With PBEsol, we obtain for Ag2Bi2ZrO4Se2 (space group I4/mmm) (-0.75% biaxial strain in the (001) plane) an onset of strong absorption (10 per μm) of 1.423 eV, a reflectance at 589 nm of 35.66 %, a refractive index at 589 nm of 3.824, a refractive index at 193 nm of 1.770 and an extinction coefficient at 193 nm of 1.894.
Calculations on Y2SiCrO8 (space group I-4, tetragonal) (at 4 GPa) with revPBE0 yield an onset of strong absorption (10 per μm) of 2.952 eV, a reflectance at 589 nm of 15.59 %, a refractive index at 589 nm of 2.305, an extinction coefficient at 589 nm of 0.000, a refractive index at 193 nm of 1.743 and an extinction coefficient at 193 nm of 0.606.